Computed values

crystal & space group & case & theory & calculated band gap [eV] \\
\hline
Zn3CdSeTe3 & Pmm2 & in the unit cell of MgZn3SeTe3 & r2SCAN+rVV10 & 1.53 \\